Formula  System  Method  Remark  Log10 of the rate of crossing the barrier in s⁻¹ (from the gas at 1 Torr, per free site, 100 °C)  Log10 of the rate of crossing the barrier in s⁻¹ (from the gas at 1 Torr, per free site, 200 °C)  Log10 of the rate of crossing the barrier in s⁻¹ (from the gas at 1 Torr, per free site, 300 °C)  Log10 of the rate of crossing the barrier in s⁻¹ (from the gas at 1 Torr, per free site, 400 °C)  Log10 of the rate constant of crossing the barrier in s⁻¹ (from the adsorbed state, 100 °C)  Log10 of the rate constant of crossing the barrier in s⁻¹ (from the adsorbed state, 200 °C)
α-cristobalite SiO₂(101) slab with 4.9 single Si–OH groups per square nanometer of surface  reaction O-AlMe2* + H2O2 → O-AlMe(OOH)* + CH4 (co-reactant's ligand exchange; following O-H* + AlMe3 → O-AlMe2* + CH4; the grafted Al is bonded to one O and one OH of the surface), 1.63 nm² surface cell  transition-state theory on HSE06-D3(BJ)//r²SCAN+rVV10 with a ωB97M-V cluster correction  r2SCAN+rVV10 missed its lab check on barriers  -0.5  0.0  0.3  0.5  0.7  3.2